Calculated properties

Q: What does HSE12 give for ScTiPtGa (space group P4mm)?
A: The computed band gap E$_{g}$ is 0.00 eV.